DFT results

Cu2HgSnTe2Se2 (#5) / hybrid DFT (HSE06) / theoretical electronic band gap: 0.3 eV
In2AsSe (#164), no spin / r2SCAN+rVV10 / crystallographic density Dx: 5.47 g/cm³ / atomization energy per atom: 3.22 eV atom⁻¹
Bi2O2S (#58), H interstitial defect (H_i) / r2SCAN, against HSE06's band edges / H⁺ interstitial formation energy at the valence band edge: -0.40 eV
Ce4Ni3Pt (#25), compare: mixture / RPBE against the same mixture relaxed again / energy above the competing-phase mixture (RPBE): 41 meV per atom
BiMg2VO6 (#63), gap: HSE06, wavelength: 589, thickness: 500 / r2SCAN with independent particles and HSE06's gap / spread of the absorption onset energy E_onset between polarisations: 0.37 eV / abs. coeff. (589 nm): 0.00 per μm / photovoltaic efficiency limit for an absorber thickness of 500 nm: 0.0 % / ε∞ (IPA): 3.98 / constringence: 26.2
Sc2Ge (Pnma), (101) surface / r2SCAN+rVV10 / work function: 3.6 eV
Tl3Cu2Br6 (#139) / DFT (r2SCAN) / compression modulus: 27 GPa
La2NiIrO6 (#14) / r2SCAN+U / compression modulus: 172 GPa